compound & symmetry & system & method & remark & result & experiment \\
\hline
V$_2$TaNbO$_8$ & Immm & +1.6% axial strain along [001] at fixed cross-section & SevenNet-0 (machine-learned potential) & - & E$_{strain}$ 1.556 meV/atom; uniaxial stress σ (positive in tension) 2.787 GPa & - \\
SnSiO4 & I-4 & - & optB88-vdW & - & electron effective mass 0.58 mₑ & - \\
SnCl$_4$ (tin(IV) chloride) & P2/c & - & HSE03 & - & theoretical lowest direct band-gap energy E$_{dir}$ 3.373 eV & - \\
ordered Sb$_2$S$_{1.5}$Te$_{1.5}$ & C2/m & - & PET-OMat-S+D3(BJ) (machine-learned potential) & - & lowest optical phonon frequency at Γ (imaginary shown as negative) -26.37 cm-1 & - \\
ordered Mg$_{0.5}$Zn$_{0.5}$O & I$\bar{4}$2d & - & PBE & - & static k value 7.7 & - \\
Ru$_2$Co$_2$Cu$_3$Al$_7$ & P4mm & at 12 gigapascals & PBE & doubtful & largest atomic spin magnetic moment 0.000 μB & - \\
LiPt$_2$S$_3$ & R$\bar{3}$m & - & PET-OMAD-S (machine-learned potential) & - & Hill shear modulus 12.55 GPa; VRH-averaged elastic modulus E 34.35 GPa; elastic stiffness constant C$_{11}$ 102.1 GPa; elastic stiffness constant C$_{12}$ 39.30 GPa; elastic stiffness constant C$_{13}$ 26.77 GPa; elastic stiffness constant C$_{33}$ 43.24 GPa & - \\
MoFeB$_2$ & Pmc2$_1$ & (100) biaxial strain, ε = +2% & SevenNet-l3i5 (machine-learned potential) & - & V/N 9.6 Å^3/atom & - \\
LaIr$_3$Si$_2$ & P6/mmm & - & PET-OMat-S (machine-learned potential) & - & ΔE$_f$ -0.94 eV per atom & - \\
Ga$_5$P$_2$As$_2$Sb & I$\bar{4}$m2 & (001) biaxial strain, ε = +2.4% & PBEsol & - & ε$_⊥$ (normal to the (001) plane) -2.234 % & - \\
YLuSi$_2$O$_7$ & C2 & - & PBEsol & without LO-TO splitting & ω$_{max}$(Γ) 1073 cm-1 & - \\
Pb2Si3C3Sn2 & P3m1 & - & rVV10 & - & ΔE$_f$ 0.36 eV per atom & - \\
VMoN$_2$ & P6$_3$/mmc & (0001) biaxial strain, ε = -1.6% & MACE-MPA-0 (machine-learned potential) & - & V/N 9.2 Å^3/atom & - \\
TiSSe & P6$_3$mc & - & rev-vdW-DF2 & doubtful & DOS within ~0.2 eV of E$_F$ 0.187 states/eV per atom & - \\
LiCo$_4$Au$_2$Cd & Pmmm & - & LDA & - & DOS within ~0.2 eV of E$_F$ 1.222 states/eV per atom; degree of spin polarisation around E$_F$ -74.27 %; largest atomic spin magnetic moment 1.496 μB & - \\
zinc-blende aluminum nitride & - & +2.25% biaxial strain in (111), no Poisson relaxation & PBEsol & - & lowest optical phonon frequency at Γ (imaginary shown as negative) 603.5 cm-1; direction-averaged optical dielectric constant 4.735; orientationally averaged refractive index in the long-wavelength limit 2.176; signed birefringence (n$_ε$ − n$_ω$) -0.018 & unstrained AlN (P63mc): refractive index 2.15 (at 413.3 nm); unstrained AlN (zinc blende, F-43m): electronic permittivity 4.2 \\